Simulation summary

## non-crystalline In–Ga–Zn oxide with [In]:[Ga]:[Zn] = 1:4:1, O atom (bonded to 2 In and 1 Ga; 4.00 Å from the defect) at an O vacancy (charge 0; the missing O was bonded to 1 In and 2 Ga; nearest metals Ga at 1.3 Å, In at 1.9 Å, Ga at 2.0 Å, Zn at 3.3 Å and Ga at 3.4 Å)
r2SCAN results
remark: such values missed their lab check; a learned potential made the glass
nuclear quadrupole coupling constant C_Q of ¹⁷O: 5.90 MHz
electric-field-gradient (EFG) asymmetry η: 0.36